compound; space group; theory; result; measured
ordered PtIn₀.₅Ga₀.₅; Pmmn, No. 59; r2SCAN; magnetic moment 0.00 μB per atom; -
corrosive sublimate (HgCl₂); P4₂/mnm, No. 136; HSE06; computed minimum direct energy gap 3.96 eV; HgCl2 (Pnma): band gap = 4.4 eV
KScS₂; R-3m, No. 166; r2SCAN; "density ρ 2.67 g/cm3; decomposition energy ΔE_d (compound minus competing phases) -87 meV/atom; atomization energy per atom 4.73 eV atom⁻¹"; -
TlSmS2; R-3m; r2SCAN+rVV10; ΔE_f -1.71 eV atom⁻¹; -
Ti₃NbN₅; Cmcm, No. 63; PBEsol; B_0 265 GPa; -
K₁₆Cd₈OTe₁₅; P-1, No. 2; r2SCAN+rVV10; "density ρ 3.96 g/cm3; decomposition energy ΔE_d (compound minus competing phases) 16 meV/atom; atomization energy per atom 2.69 eV atom⁻¹"; -
BeCo₂Al₆O₁₂; P-3m1, No. 164; r2SCAN+U; "shear elastic modulus 115 GPa; modulus of elasticity 293 GPa"; -
Ta₈PdCu; R-3m, No. 166; r2SCAN+rVV10; magnetic moment 0.00 μB per atom; -